- ZrTiPt [P4/nmm, tetragonal]: BLYP density of states within about 0.2 eV of the Fermi level 0.707 states/eV per atom
- MgZn₂Hg₂Te₅ [Imm2, orthorhombic]: HSE06 density 6.121 g/cm³, mean distance to the nearest neighbour 2.733 Å, lattice constant a 4.499 Å, lattice constant b 4.506 Å, lattice constant c 31.96 Å, mean distance from the Zn site to its 4 nearest neighbours 2.687 Å
- ZrMoGe₄ [Cmmm, orthorhombic]: OFR2 formation energy -0.21 eV/atom
- ZrTi₅Zn₂In₄ [I4mm, tetragonal]: PBEsol volume 17.7 Å³/atom
- SnSb [R3m, rhombohedral], at the lattice parameters of BiSb: SevenNet-0 (machine-learned potential) (remark: without LO-TO splitting) highest zone-center phonon 106 cm-1
- In₃GaAl₂P₆ [P3m1, trigonal]: PET-MAD-S 1.6+D3(BJ) (machine-learned potential) shear modulus (Hill average) 37.53 GPa, Young's modulus (Hill average) 96.41 GPa, elastic constant C11 127.4 GPa, elastic constant C12 54.47 GPa, elastic constant C13 36.83 GPa, elastic constant C33 160.1 GPa
- SrPd2Al [P63/mmc]: AM05 formation energy -0.68 eV/atom
- BaPt₂As₂ [I4/mmm, tetragonal]: AM05 formation energy -0.74 eV/atom